bare W(110) surface, full inhibitor layer of hexanethiol (bound by HexSH → C6H13S* + ½ H2), 1.48 nm² cell, 6.1 molecules per nm²
functional: optB88-vdW//r2SCAN+rVV10
remark: r2SCAN+rVV10 missed its lab check on layers' densities and losses
mean reaction energy per molecule: -2.66 eV
reaction energy of putting back the most weakly held molecule: -2.75 eV

OH-terminated amorphous SiO₂ (4.1 OH nm⁻²), full inhibitor layer of acetic acid (bound by AcOH + OH* → C2H3O2* + H2O), 1.45 nm² cell, 3.4 molecules per nm²
functional: ωB97M-V//r2SCAN+rVV10
remark: r2SCAN+rVV10 missed its lab check on layers' densities and losses; one patch of a glass that a learned potential made; the slab has a lower form
mean reaction energy per molecule: 0.03 eV
reaction energy of putting back the most weakly held molecule: 0.06 eV